Q: What does DFT-r2SCAN give for vacancy-ordered double perovskite potassium hexachlorotitanate?
A: The unit-cell edge length a is 9.821 Å.
As measured, K2TiCl6 (Fm-3m) has a = 9.78 Å (cubic).

Task: estimate the DFT-r2SCAN result for Pt_Fe in BaFe₂Al₉ (space group P6/mmm) (1 in 4).
Answer: unit-cell edge length a 7.994 Å, unit-cell edge length c 3.979 Å, mean distance between the dopant and its 9 nearest neighbours 2.564 Å and relative change in volume per atom 2.115 %

Task: estimate the DFT-r2SCAN result for Fe substituting for Cu in CuNb2O6 (space group P-1) (1 in 4) (remark: not the ground state).
Answer: unit-cell edge length a 3.809 Å, cell length b 5.235 Å, unit-cell edge length c 6.556 Å, mean distance between the dopant and its 4 nearest neighbours 2.006 Å and relative change in volume per atom -1.326 %

Task: estimate the DFT-r2SCAN result for La_Hf in CuInHfO₄ (space group Pmc2₁) (1 in 4).
Answer: unit-cell edge length a 3.309 Å, cell length b 9.749 Å, unit-cell edge length c 5.423 Å, mean distance between the dopant and its 6 nearest neighbours 2.484 Å and relative change in volume per atom -1.223 %

Task: estimate the DFT-r2SCAN result for Zn_In (site 1 of 6) in ordered In₀.₇₅Al₀.₂₅N (space group P3m1) (1 in 18).
Answer: unit-cell edge length a 3.417 Å, unit-cell edge length c 22.32 Å, mean distance between the dopant and its 4 nearest neighbours 2.023 Å and relative change in volume per atom -1.191 %

Task: estimate the DFT-r2SCAN result for Sb_Ge (4-fold site) in Ba₂Cu₄SnGe₃ (space group C222) (1 in 9).
Answer: unit-cell edge length a 6.286 Å, cell length b 6.320 Å, unit-cell edge length c 10.60 Å, mean distance between the dopant and its 4 nearest neighbours 2.766 Å and relative change in volume per atom 1.428 %

Task: estimate the DFT-r2SCAN result for P_S (site 3 of 3) in SrAg₂GeS₃Se (space group P1) (1 in 12).
Answer: unit-cell edge length a 6.185 Å, cell length b 6.237 Å, unit-cell edge length c 6.277 Å, mean distance between the dopant and its 3 nearest neighbours 2.382 Å and relative change in volume per atom -0.691 %

Q: What does DFT-r2SCAN give for F substituting for N (next to 6 Hf) in Hf3ZrN2 (space group P-3m1) (1 in 12)?
A: The unit-cell edge length a is 6.493 Å, the unit-cell edge length c is 5.190 Å, the mean distance between the dopant and its 6 nearest neighbours is 2.395 Å and the relative change in volume per atom is 0.458 %.

Q: What does DFT-HSE06 give for S_O (next to 1 B and 1 P) in stillwellite-type barium borophosphate (1 in 15)?
A: The unit-cell edge length a is 7.339 Å, the unit-cell edge length c is 7.038 Å, the mean distance between the dopant and its 2 nearest neighbours is 1.998 Å and the relative change in volume per atom is 6.737 %.

Q: What does DFT-r2SCAN give for P_Ge in cristobalite-type germania (space group P4₁2₁2) (1 in 8)?
A: The unit-cell edge length a is 5.017 Å, the unit-cell edge length c is 7.076 Å, the mean distance between the dopant and its 4 nearest neighbours is 1.542 Å and the relative change in volume per atom is 0.858 %.

Task: estimate the DFT-PBEsol result for a two-dimensional (2D) nanosheet of uranyl metaborate (UB₂O₆).
Answer: unit-cell edge length a 4.205 Å, cell length b 12.59 Å and geometric thickness (center to center of the outermost atoms) 3.529 Å

Q: What does r2SCAN+D3(BJ) give for Hf₄ZrSe₆Te₄ (space group P3m1)?
A: The unit-cell edge length a is 3.841 Å and the unit-cell edge length c is 32.28 Å.

Task: estimate the DFT-r2SCAN result for Si substituting for As in RbNaPtAs2 (space group Cmcm) (1 in 16).
Answer: unit-cell edge length a 6.683 Å, cell length b 12.90 Å, unit-cell edge length c 5.898 Å, mean distance between the dopant and its 3 nearest neighbours 2.389 Å and relative change in volume per atom -1.878 %

Task: estimate the DFT-r2SCAN result for Ca_Ga in wurtzite gallium phosphide (1 in 18).
Answer: unit-cell edge length a 3.875 Å, unit-cell edge length c 6.398 Å, mean distance between the dopant and its 4 nearest neighbours 2.686 Å and relative change in volume per atom 2.698 %

Q: What does DFT-r2SCAN give for Sn_V in VW₂B₂ (space group P4/mbm) (1 in 6)?
A: The unit-cell edge length a is 5.917 Å, the unit-cell edge length c is 3.149 Å, the mean distance between the dopant and its 4 nearest neighbours is 2.473 Å and the relative change in volume per atom is 1.976 %.

Q: What does DFT-r2SCAN give for 2H-silicon carbide (space group P6₃mc)?
A: The unit-cell edge length a is 3.074 Å and the unit-cell edge length c is 5.047 Å.
In experiments on SiC (P63mc), a = 3.081, c = 5.037 Å (2H, 300 K).